First-principles data

Compound & System & Method & Remark & Result \\
\hline
Al(CH₃)₃* dissociation to Al(CH₃)₂* + CH₃* on Ni-precovered NiAl(110) (Al/Ni termination, 22.4 Ni adatoms nm⁻²) & slab cell with a surface area of 0.94 nm² & r²SCAN+rVV10//rev-vdW-DF2 & the same calculation in rev-vdW-DF2 missed its lab check on clean surfaces' barriers; the surface itself rearranges; may include the slab's own magnetism; the program warned about an electronic state; the layer rearranges into a higher form than its reference, and a lower one may exist; an adsorbed state may be short-lived & activation barrier from the adsorbed reactant 0.12 eV \\
the reaction Al(CH3CH(CH2)CH3)2(Cp)* → Al(CH3CH(CH2)CH3)2* + (Cp)* on Al/Ir-terminated IrAl(110) & - & RPBE//rev-vdW-DF2 & - & activation barrier from the adsorbed reactant 0.42 eV; energy of the transition state relative to the gas-phase reactant -0.34 eV \\
decomposition of adsorbed Mo(C₆H₆)(CO) to adsorbed Mo(CO) and adsorbed C₆H₆ on the Mo(110) surface & - & r²SCAN+rVV10//rev-vdW-DF2 & the same calculation in rev-vdW-DF2 missed its lab check; close to its periodic image, so may depend on the cell's size & activation barrier from the adsorbed reactant 0.86 eV \\
cleavage of the N,N'-dimethylacetamidinate ligand from RhO(Me-amd) adsorbed on Rh(111) (both fragments remaining adsorbed) & Me-amd: N,N'-dimethylacetamidinate & r²SCAN+rVV10//rev-vdW-DF2 & the same calculation in rev-vdW-DF2 missed its lab check; the slab's lower magnetic state isn't used & activation barrier from the adsorbed reactant 0.68 eV \\
the reaction CH3NCN* → CH3N* + CN* on Si-terminated CoSi2(111) & - & RPBE//rev-vdW-DF2 & - & activation barrier from the adsorbed reactant 1.05 eV \\
reaction AlH(Cp)* → Al(Cp)* + H* on Al-terminated θ-CuAl2(001) & - & r²SCAN+rVV10//rev-vdW-DF2 & the same calculation in rev-vdW-DF2 missed its lab check & activation barrier from the adsorbed reactant 0.39 eV \\
Al(CH₃CH(CH₂)CH₃)2Cl* dissociation to Al(CH₃CH(CH₂)CH₃)Cl* + CH₃CH(CH₂)CH₃* on the Al/Sc termination of Al₃Sc(111) & - & optB88-vdW//rev-vdW-DF2 & the same calculation in rev-vdW-DF2 missed its lab check & activation barrier from the adsorbed reactant 0.64 eV; energy of the transition state relative to the gas-phase reactant -1.37 eV \\
CH₃NHCH₂* → CH₃NHCH* + H* on Co(0001) & - & optB88-vdW//rev-vdW-DF2 & the same calculation in rev-vdW-DF2 missed its lab check & activation barrier from the adsorbed reactant 0.56 eV \\
CH₃CCH* → CH₃CC* + H* on the Al-terminated Al₃Ta(110) surface & - & r²SCAN+rVV10//rev-vdW-DF2 & the same calculation in rev-vdW-DF2 missed its lab check & activation barrier from the adsorbed reactant 1.32 eV; energy of the transition state relative to the gas-phase reactant -0.43 eV \\
CHCHCH* dissociation to C₂H₂* + CH* on Si-precovered NiSi(111) (Ni/Si termination, 13.0 Si adatoms nm⁻²) & slab cell with a surface area of 1.16 nm² & rev-vdW-DF2 & this method missed its lab check on clean surfaces' barriers & activation barrier from the adsorbed reactant 1.70 eV; reverse activation barrier from the separately adsorbed products 1.52 eV; energy of the transition state less that on the clean surface, both relative to the gas 0.39 eV \\
the reaction Mo(NH)* → Mo* + NH* on Mo/N-terminated β-Mo2N(001) & - & r²SCAN+rVV10//rev-vdW-DF2 & the same calculation in rev-vdW-DF2 missed its lab check; the program warned about an electronic state; the saddle has no imaginary mode on a rigid slab; the barrier may be too low, as DFT didn't follow the whole path & activation barrier from the adsorbed reactant 0.85 eV \\
CH₂NH₂(ads) → CH₂NH(ads) + H(ads) on Si-terminated IrSi(011) (axes b < a < c) & - & rev-vdW-DF2 & this method missed its lab check & activation barrier from the adsorbed reactant 0.94 eV \\
reaction Zr(Cp)* → Zr* + (Cp)* on Si-terminated ZrSi2(021) (axes c < a < b) & - & RPBE//rev-vdW-DF2 & the saddle has no imaginary mode on a rigid slab; the surface itself rearranges; DFT didn't follow the whole path & activation barrier from the adsorbed reactant 3.29 eV \\
the reaction Rh(CH2CHCH2)2(CH2CHCH)* → Rh(CH2CHCH2)2* + CH2CHCH* on Al/Rh-terminated RhAl(110) & - & rev-vdW-DF2 & this method missed its lab check & activation barrier from the adsorbed reactant 0.50 eV \\
the reaction CH3CHOH* → CH2CHOH* + H* on Ni(111) & - & r²SCAN+rVV10//rev-vdW-DF2 & the same calculation in rev-vdW-DF2 missed its lab check & activation barrier from the adsorbed reactant 0.49 eV \\
reaction AlH2(EtCp)* → AlH(EtCp)* + H* on Al-terminated RuAl(100) & - & rev-vdW-DF2 & this method missed its lab check & activation barrier from the adsorbed reactant 0.97 eV; energy of the transition state relative to the gas-phase reactant -1.66 eV \\
the reaction chd* → cyclo[CH2CHCHCHCHCH]* + H* on Ru(10-15) & chd: 1,3-cyclohexadiene & rev-vdW-DF2 & this method missed its lab check & activation barrier from the adsorbed reactant 0.24 eV; energy of the transition state relative to the gas-phase reactant -2.81 eV \\
SiClOH* dissociation to SiOH* + Cl* over the Ru/Si-terminated CsCl-type RuSi(110) slab & - & optB88-vdW//rev-vdW-DF2 & the same calculation in rev-vdW-DF2 missed its lab check & activation barrier from the adsorbed reactant 0.60 eV \\
the reaction SiClN(CH3)2* → SiN(CH3)2* + Cl* on Si-terminated PtSi(011) (axes b < a < c) & - & RPBE//rev-vdW-DF2 & - & activation barrier from the adsorbed reactant 0.65 eV \\
SiF₂I(ads) → SiFI(ads) + F(ads) on Si-terminated C54-phase TiSi₂(111) & - & rev-vdW-DF2 & this method missed its lab check & activation barrier from the adsorbed reactant 0.50 eV \\
the reaction CHNCC* → CCNC* + H* on Al/Co-terminated CoAl(110) & - & rev-vdW-DF2 & this method missed its lab check; the program warned about an electronic state & activation barrier from the adsorbed reactant 0.55 eV \\
SiHBr₂* → SiBr₂* + H* on the Si-terminated TaSi₂(101̄2) surface & - & r²SCAN+rVV10//rev-vdW-DF2 & the same calculation in rev-vdW-DF2 missed its lab check & activation barrier from the adsorbed reactant 0.24 eV \\
the reaction SiHCl* → SiH* + Cl* on Si-terminated HfSi(210) (axes b < c < a) & - & r²SCAN+rVV10//rev-vdW-DF2 & the same calculation in rev-vdW-DF2 missed its lab check & activation barrier from the adsorbed reactant 0.13 eV \\
the reaction SiI2N(C(CH3)(NCH(CH3)2))(CH(CH3)2)* → SiIN(C(CH3)(NCH(CH3)2))(CH(CH3)2)* + I* on Si-terminated NiSi2(111) & - & RPBE//rev-vdW-DF2 & - & activation barrier from the adsorbed reactant 0.46 eV \\
reaction Ti(N(CH3)2)2(NH2)* → Ti(N(CH3)2)2(NH)* + H* on N/Ti-terminated TiN(100) & - & r²SCAN+rVV10//rev-vdW-DF2 & the same calculation in rev-vdW-DF2 missed its lab check & activation barrier from the adsorbed reactant 0.95 eV \\
decomposition of adsorbed CF₃C(O)₂CHC(CF₃)O to adsorbed CHC(CF₃)O and adsorbed CF₃C(O)O on the Cu(111) surface & - & RPBE//rev-vdW-DF2 & - & activation barrier from the adsorbed reactant 0.64 eV \\
the reaction SiI* → I* + Si* on Si-terminated tetragonal WSi2(112) & - & rev-vdW-DF2 & this method missed its lab check & activation barrier from the adsorbed reactant 0.04 eV \\
AlHCl* → AlCl* + H* on Ir(111) & - & RPBE//rev-vdW-DF2 & a bond is so stretched that an adsorbate may be little more than its pieces & activation barrier from the adsorbed reactant 0.18 eV \\
N(CH₃)₂(a) → CH₃NCH₂(a) + H(a) on CoSi(100)-Co/Si & - & r²SCAN+rVV10//rev-vdW-DF2 & the same calculation in rev-vdW-DF2 missed its lab check; the slab's lower magnetic state isn't used & activation barrier from the adsorbed reactant 0.74 eV \\
dissociation of SiHF₃* into SiHF₂* and F* on Si-terminated hexagonal MoSi₂(101̄1) & - & rev-vdW-DF2 & this method missed its lab check & activation barrier from the adsorbed reactant 0.96 eV; energy of the transition state relative to the gas-phase reactant 0.72 eV \\
splitting of adsorbed Ta(NH)Br₄ into adsorbed Ta(NH)Br₃ and one bromine adatom on the nitrogen-terminated (101̄1) plane of epsilon-phase TaN & - & optB88-vdW//rev-vdW-DF2 & the same calculation in rev-vdW-DF2 missed its lab check & activation barrier from the adsorbed reactant 0.04 eV \\